Q: What does LDA (VWN) give for ordered ZnSe0.5S0.25Te0.25 in Pm (remark: doubtful)?
A: The harmonic average of the effective mass of holes over crystal directions is 0.326 mₑ.

Task: estimate the r2SCAN+D3(BJ)-ATM result for ordered Hg0.5Zn0.5S in I-42d.
Answer: harmonic average of the effective mass of holes over crystal directions 0.290 mₑ

Q: What does TASK give for ScBiSe3 in P21/m?
A: The harmonic average of the effective mass of holes over crystal directions is 0.545 mₑ.

Q: What does TASK give for half-Heusler TaCoSn in F-43m?
A: The harmonic average of the effective mass of holes over crystal directions is 1.134 mₑ.

Q: What does r2SCAN+rVV10 give for Sb2BiPTe2Se4 in Cm (remark: doubtful)?
A: The harmonic average of the effective mass of holes over crystal directions is 0.351 mₑ.

Task: estimate the optB88-vdW result for B4PAsSb2 in R3m.
Answer: harmonic average of the effective mass of holes over crystal directions 0.239 mₑ

Q: What does r2SCAN give for ordered Hg0.4Zn0.6S0.8Se0.2 in I-4m2?
A: The harmonic average of the effective mass of holes over crystal directions is 0.280 mₑ.

Q: What does r2SCAN give for Al2Ga2GeAs2Se in C2?
A: The harmonic average of the effective mass of holes over crystal directions is 0.267 mₑ, the highest phonon frequency at q = 0 for the cell used in the calculation is 378.9 cm^-1 and the energy relative to the composition-weighted average of Ga4GeAs2Se and Al4GeAs2Se in their I-42m forms is 0.364 meV atom⁻¹.

Q: What does vdW-DF2 give for SrCaOTe in P6_3mc?
A: The harmonic average of the effective mass of holes over crystal directions is 0.818 mₑ, the modulus of rigidity (Hill average) is 17.40 GPa, the VRH-averaged elastic modulus E is 45.37 GPa, the C11 is 55.31 GPa and the C12 is 27.34 GPa.

Q: What does mBEEF give for CsRbThSnS4 in P2/m (remark: doubtful)?
A: The harmonic average of the effective mass of holes over crystal directions is 0.646 mₑ.

Task: estimate the r2SCAN result for CaAlGaPo4 in I222.
Answer: harmonic average of the effective mass of holes over crystal directions 0.188 mₑ

Task: estimate the LDA result for Mg2AlBiO6 in R3 (remark: doubtful).
Answer: harmonic average of the effective mass of holes over crystal directions 1.919 mₑ

Task: estimate the r2SCAN result for BSiPN4 in R3.
Answer: harmonic average of the effective mass of holes over crystal directions 1.158 mₑ

Q: What does LDA give for CsRb2Au3 in P4/mmm?
A: The harmonic average of the effective mass of holes over crystal directions is 0.162 mₑ.

Task: estimate the PBEsol+U result for CrAlH6 in R-3.
Answer: harmonic average of the effective mass of holes over crystal directions 0.629 mₑ and highest spin moment of any atom 2.909 μ_B

Task: estimate the r2SCAN result for ordered AgAl0.5Ga0.5O2 in P-3m1 (SL with (m, n) = (1, 1)) (remark: doubtful).
Answer: harmonic average of the effective mass of holes over crystal directions 2.514 mₑ